Calculated properties

[rSCAN] Mo3WSi8 (molybdenum tungsten silicide) (Immm, orthorhombic), (010) face, 7.9 Å film (remark: doubtful: it includes the strain energy of another functional's geometry): surface energy σ = 2.39 J m⁻²
[PBEsol] SnSi3 (tin silicide) (C2/m, monoclinic), (110) face, 11.6 Å film, hydrogen-capped: computed minimum direct band gap = 1.754 eV
[PBE] orthorhombic magnesium silicon nitride (Pna21, orthorhombic), neutral vacant N site (VN) (site 1 of 2), 32-atom cell: maximum displacement of a host atom from its unrelaxed position = 0.155 Å
[r2SCAN] SnSi (R3m) (remark: doubtful: it includes the strain energy of another functional's geometry): ΔEf = 0.23 eV per atom
[PBE] intermetallic Ni3Zn2Ga(110) (P4/mmm, tetragonal), 3.9 Å film: ⟨dNN⟩ = 2.444 Å, vertical distance between the film's topmost and bottommost nuclei = 2.672 Å, shortest interatomic distance d_min = 2.431 Å
[LDA] GeTe3S (Cm, monoclinic): electronic density of states near the Fermi level (within about 0.2 eV) = 0.295 states/eV per atom
[PBEsol] intermetallic Mg3ZnIn2 (P-62m, hexagonal), neutral B interstitial (B_i), 36-atom cell, from the pure elements (remark: doubtful: it includes the strain energy of another functional's geometry): formation energy = 1.60 eV
[PBEsol+D3(BJ)] In4TeSe2S (Pm, monoclinic), freestanding sheet, 2 layers: average electron effective mass = 0.17 m_e
[PBE] intermetallic La3Y (P63/mmc, hexagonal): ΔEf = 0.03 eV per atom
[r2SCAN+D3(BJ)] Sn2GeSe6 (C2/m, monoclinic): harmonic mean of the directional hole effective masses = 0.427 m_e
[PBEsol] MgZr2O5 (magnesium zirconium oxide) (Cmcm, orthorhombic), (001) face, 10.4 Å film: ionization potential = 5.41 eV
[LDA] MoVSeTe3 (P3m1), Br substituting for Te (site 1 of 3), 1 in 12: DOS spin polarization near EF = -16.52 %, net μ_spin per cell = 2.377 μ_B, maximum atom-resolved spin moment = 0.749 μ_B
[PBE] InAl2GaO6 (indium aluminum gallium oxide) (R3, rhombohedral): average electron effective mass = 0.28 m_e
[HSE06@PBE] wurtzite gallium arsenide(10-10) (P63mc, hexagonal), 10.3 Å film: CBM depth below vacuum = 3.55 eV [measured: GaAs (cubic, F-43m): electron affinity 4.07 eV]
[LDA] intermetallic WMoAl10 (P312, trigonal), neutral W on the Al site (WAl) (site 4 of 5), 36-atom cell, from the pure elements (remark: doubtful: it includes the strain energy of another functional's geometry): formation energy = 1.06 eV
[PBE] ZnS2 (zinc disulfide) (Pa-3, cubic), (001) face, 12.0 Å film: ionization potential = 5.17 eV